With transition-state theory on rev-vdW-DF2//r2SCAN+rVV10, we obtain for the reaction O-[C3H9Si]* + GaCl3 → O-GaCl2* + [C3H9Si]Cl at a full inhibitor layer of (dimethylamino)trimethylsilane (bound by SiMe3(NMe2) + H* → SiC3H9* + C2H7N; 2.8 per nm²) on OH-terminated amorphous SiO<sub>2</sub> (4.1 OH nm⁻²) (1.45 nm² slab cell, gas phase at 10 Pa) (remark: not checked against measurements; one patch of a glass that a learned potential made; the slab has a lower form; with estimated vibrations) a lg(k/s⁻¹) for the reaction starting from the adsorbed state, 250 °C of -2.5.
With rev-vdW-DF2//r2SCAN+rVV10, we obtain for H2 adsorbed on a-Ta<sub>2</sub>O<sub>5</sub> (4.7 OH/nm²) after the reaction O-H* + Mo(NtBu)2(NMe2)2 → O-Mo(NtBu)2(NMe2)* + HNMe2 (lateral cell area: 1.27 nm²) (remark: not checked against measurements; one patch of a glass that a learned potential made; the reference surface relaxed to a lower form; the slab has a lower form) a ΔE<sub>ads</sub> for the molecularly adsorbed state (negative = stable) of -0.05 eV.
Calculations on the reaction MoOCl4 → MoCl4* + O* on Si(100)-(2×1), with one NH2 and one H on each dimer, and every NH2 on the same side of the row (1.18 nm² cell, gas at 10 Pa) with transition-state theory on r2SCAN+rVV10 (remark: this method missed its lab check on sticking probabilities; an electron probably moves on adsorption; with estimated vibrations) yield an Arrhenius activation energy at 250 °C, relative to the adsorbed state of 0.92 eV, a log10(A / s⁻¹) for the reaction from the adsorbed state at 250 °C of 13.9 and a lg(k/s⁻¹) for the reaction starting from the adsorbed state, 250 °C of 5.1.
Calculations on the reaction [C2H5S]* + Ru(EtCp)2 → EtCp* + [C2H5S]Ru(EtCp) (Ru(EtCp)2 = bis(ethylcyclopentadienyl)ruthenium) at a full inhibitor layer of diethyl sulfide (bound by Et2S → C2H5S* + C2H5*; 2.2 per nm²) on clean TiN(100) surface (1.78 nm² slab cell, gas phase at 10 Pa) with transition-state theory on r2SCAN+rVV10 (remark: not checked against measurements; an unconfirmed saddle; with estimated vibrations) yield an Arrhenius activation energy at 250 °C, relative to the adsorbed state of 1.46 eV, a log10(A / s⁻¹) for the reaction from the adsorbed state at 250 °C of 13.5, a lg(k/s⁻¹) for the reaction starting from the adsorbed state, 250 °C of -0.6, a log10 of the backward rate constant (s⁻¹) at 250 °C of 12.4 and a log10 of forward reaction events per site per second at 250 °C, disregarding the reverse reaction of -7.8.
Calculations on the reaction MoOCl4 → MoOCl3* + Cl* at a full inhibitor layer of aniline (bound by aniline → C6H6N* + ½ H2; 2.7 per nm²), less one molecule per cell, on clean W(110) (1.48 nm² slab cell, gas phase at 10 Pa) with transition-state theory on r2SCAN+rVV10 (remark: not checked against measurements; from a constrained structure, not a true saddle; the product can fall back, so it assumes a further step that takes 1 s; with estimated vibrations) yield a log10 of the site-normalised net rate (s⁻¹) at 250 °C, parallel reactions not considered of -1.6, a log10 of the site-normalised net rate (s⁻¹) at 400 °C, parallel reactions not considered of -1.3 and a log10 of the site-normalised net rate (s⁻¹) at 550 °C, parallel reactions not considered of -1.0.
With transition-state theory on rev-vdW-DF2//r2SCAN+rVV10, we obtain for the reaction HfCl4 → HfCl3* + Cl* at a full inhibitor layer of trimethoxy(propyl)silane (bound by Si(nPr)(OMe)3 → SiC6H15O3* + ½ H2; 1.4 per nm²), less one molecule per cell, on bare Co(0001) (1.47 nm² cell, gas at 10 Pa) (remark: not checked against measurements; from a constrained structure, not a true saddle; the product can fall back, so it assumes a further step that takes 1 s; with estimated vibrations) a log10 of the site-normalised net rate (s⁻¹) at 150 °C, parallel reactions not considered of -0.8, a log10 of the site-normalised net rate (s⁻¹) at 250 °C, parallel reactions not considered of -0.4 and a log10 of the site-normalised net rate (s⁻¹) at 350 °C, parallel reactions not considered of -0.2.
With rev-vdW-DF2//r2SCAN+rVV10, we obtain for the reaction N-H* + Ru(EtCp)2 → N-Ru(EtCp)* + EtCpH (Ru(EtCp)2 = bis(ethylcyclopentadienyl)ruthenium) at a full inhibitor layer of octylphosphonic acid (bound by OctPO3H2 + NH2* → PC8H18O3* + NH3; 4.3 per nm²) on amorphous Si3N4 with 4.3 NH2 and 4.3 NH per nm² (1.16 nm² cell) (remark: not checked against measurements; from a constrained structure, not a true saddle; its edge-sharing tetrahedra may be unusually reactive; one patch of a glass that a learned potential made; other bonds change too; the slab has a lower form) a transition-state energy relative to the separated reactants of 8.02 eV, an activation barrier relative to the adsorbed state of 8.55 eV and a TS energy on the inhibited surface relative to that on the uninhibited surface, each at its best site of 6.40 eV.
Calculations on the reaction [C6H6N]* + LaCp3 → C5H5* + [C6H6N]La(C5H5)2 (LaCp3 = tris(cyclopentadienyl)lanthanum) at a full inhibitor layer of aniline (bound by aniline + OH* → C6H6N* + H2O; 4.2 per nm²) on amorphous HfO2 with 6.7 OH per nm² (1.19 nm² cell) with rev-vdW-DF2//r2SCAN+rVV10 (remark: not checked against measurements; one patch of a glass that a learned potential made) yield a reaction energy with the products still adsorbed, referenced to the separated reactants of 0.51 eV and a reaction energy from the separated reactants to the separated products of 1.84 eV.